We ran DFT-PBEsol on CaSc2MoO6 (R3) and found that its maximum spin magnetic moment on a single atom is 1.153 Bohr magnetons. When MnPdO4 (C2/m) is calculated with AK13 (remark: not the ground state), the maximum spin magnetic moment on a single atom is 3.052 Bohr magnetons. When Cd8AlZn15S24 (P3m1) is calculated with r2SCAN+D3(BJ) (remark: doubtful: the moment doesn't fit the electron count, so bands are partly filled on this k-mesh), the maximum spin magnetic moment on a single atom is 0.026 Bohr magnetons. When a substitutional Pb impurity at the Ti site (site 2 of 2) in Ti4MnSe8 (R-3m) (on 1 of 16 sublattice sites) is calculated with hybrid DFT (HSE06), the maximum spin magnetic moment on a single atom is 4.587 Bohr magnetons. We ran DFT-PBEsol on a substitutional Mn impurity at the Rh site in CaAgRhH6 (F-43m) (on 1 of 4 sublattice sites) (remark: doubtful: differences from other cells or methods may come from unequal k-meshes, smearings or other settings) and found that its maximum spin magnetic moment on a single atom is 1.585 Bohr magnetons. We ran DFT-PBEsol on a substitutional Ti impurity at the Ni site in Ba3NiO4 (R-3c) (on 1 of 4 sublattice sites) (remark: doubtful: the run may have ended in a false, metastable or unconverged electronic or spin state) and found that its maximum spin magnetic moment on a single atom is 1.141 Bohr magnetons. When CrCl2I (Cmcm) is calculated with r2SCAN+rVV10 (remark: not the ground state), the maximum spin magnetic moment on a single atom is 2.885 Bohr magnetons. When Li2MoOF5 (Cm) is calculated with r2SCAN+rVV10 (remark: doubtful: differences from other cells or methods may come from unequal k-meshes, smearings or other settings), the maximum spin magnetic moment on a single atom is 0.536 Bohr magnetons. We ran PBEsol+U on Sc2Mn2O7 (Fd-3m) and found that its maximum spin magnetic moment on a single atom is 2.918 Bohr magnetons. We ran PBEsol+SOC on the (100) BaCoTe2O8 surface (C2/m) (8.5 Å slab) and found that its maximum spin magnetic moment on a single atom is 1.880 Bohr magnetons and its maximum absolute local orbital moment is 0.029 Bohr magnetons. When M-type gadolinium tantalate is calculated with DFT (r2SCAN), the maximum spin magnetic moment on a single atom is 6.751 Bohr magnetons. When a neutral native C interstitial in Cs2LiCoC6N6 (Fm-3m) (32-atom host supercell) is calculated with DFT-PBEsol (remark: doubtful: two programs disagree under PBEsol), the maximum spin magnetic moment on a single atom is 1.334 Bohr magnetons.